Calculated properties

Within r²SCAN, a hexagonal Sc2RuAl3(10-10) slab (space group P63/mmc) is found to have a surface energy of 1.49 J/m².

a tetragonal BaCdBi2(116) slab (space group I4/mmm) was studied in r²SCAN+rVV10, where its surface energy equals 0.64 J/m².

Within r²SCAN, a tetragonal CuGaSnS4(123) slab (space group I-4) (remark: may be polar) is found to have a surface energy of 0.63 J/m².

Within r²SCAN, a monoclinic Ho2Ta2C3(10-1) slab (space group C2/m) is found to have a surface energy of 2.20 J/m².

Within r²SCAN, a monoclinic Zr2NiCu(012) slab (space group P21/m) (NSP calculation) is found to have a surface energy of 1.78 J/m².

a tetragonal La4Al3O10(101) slab (space group I4/mmm) was studied in PBEsol, where its surface energy equals 1.44 J/m².

Within r²SCAN, a hexagonal NaPt3Ga2(11-21) slab (space group P6/mmm) is found to have a surface energy of 1.21 J/m².

a tetragonal Ca2LaGeN(001) slab (space group P4/mmm) was studied in r²SCAN, where its surface energy equals 0.93 J/m².

Within r²SCAN+U, an orthorhombic CuP3O9(021) slab (space group P212121) is found to have a surface energy of 0.45 J/m².

Within r²SCAN, the (041) surface of Zr2CuGe4 (space group Cmcm) is found to have a surface energy of 1.45 J/m².

The (101) surface of L10 FePd (space group P4/mmm) was studied in r²SCAN, where its surface energy equals 1.79 J/m².

The (22-1) surface of LaMoO4 (space group P21/c) was studied in r²SCAN+rVV10 (remark: perhaps lowered by a distortion), where its surface energy equals 0.91 J/m².

Within r²SCAN, the (111) surface of Na2CrO4 (space group Cmcm) (no spin) is found to have a surface energy of 0.38 J/m².

Within r²SCAN+rVV10, an orthorhombic Rb2TiTeS2(311) slab (space group Cmcm) is found to have a surface energy of 0.33 J/m².

In experiments on Ga (Cmce), the mean surface energy is 0.767 J/m² (283 to 293 K). a β-gallium(110) slab was studied in r²SCAN, where its surface energy equals 0.54 J/m².

Within r²SCAN, a hexagonal Ba3Co(CN)3(10-10) slab (space group P63/m) (NSP calculation) is found to have a surface energy of 0.51 J/m².